Calculated properties

Crystal; Space group; Functional; Modulus of rigidity (G) [GPa]; Modulus of elasticity [GPa]
Ge5Si11; P1, triclinic; r2SCAN meta-GGA; 65; 158
CaNi4Zn; Cmmm; r2SCAN+rVV10; 66; 169
HfTi4N; C2/c, monoclinic; r2SCAN meta-GGA; 74; 189
Mg7Ga4; P-6m2, hexagonal; r2SCAN meta-GGA; 32; 79
olivine-type Ca2SnS4; -; r2SCAN+rVV10; 19; 49
Y3CuO6; Ia-3; r2SCAN meta-GGA; 55; 146
RhO2; P42/mnm; r2SCAN meta-GGA; 90; 243
ZnSbO2Cl; P21/m; r2SCAN+rVV10; 27; 70
Zr4ZnGa3; Pmm2; r2SCAN meta-GGA; 69; 174
Zr7O11N2; P1, triclinic; r2SCAN meta-GGA; 95; 246
LiFe2F6; P42nm; r2SCAN+U; 35; 91
Mo2TeSe3; P3m1; r2SCAN+rVV10; 34; 82
calcium ferrite-type strontium scandate; -; DFT (PBEsol); 87; 220
Au3Tl3P2; R-3m; r2SCAN+rVV10; 4; 11
TbHf4N6; Cmcm, orthorhombic; r2SCAN meta-GGA; 141; 352
ThTaN3; Pm-3m; r2SCAN+rVV10; 154; 386